DFT results

Q: What does harmonic transition-state theory on RPBE//rev-vdW-DF2 give for the step CH3CH2I* → C2H5* + I* on hfac-precovered Ir(111) (1.9 hfac/nm²) (1.61 nm² cell, hfac: hexafluoroacetylacetonate) (remark: further bonds break past the saddle; the reactant is unbound in this method, so this means little)?
A: The log10 of the forward rate coefficient in s⁻¹ at 200 °C is 11.6, the log10 of the forward rate coefficient in s⁻¹ at 300 °C is 11.7 and the log10 of the forward rate coefficient in s⁻¹ at 400 °C is 11.9.

Task: estimate the harmonic transition-state theory on optB88-vdW//rev-vdW-DF2 result for RhH(PF3)4* → Rh(PF3)4* + H* on Rh(111) precovered with 5.7 NH/nm² (lateral cell area: 1.57 nm²) (remark: the same calculation in rev-vdW-DF2 missed its lab check on clean surfaces' barriers; an adsorbed state may be short-lived; may be too fast, as any rise to the separated fragments isn't counted).
Answer: log10 of the forward rate coefficient in s⁻¹ at 200 °C 12.2, log10 of the forward rate coefficient in s⁻¹ at 300 °C 12.4 and log10 of the forward rate coefficient in s⁻¹ at 400 °C 12.5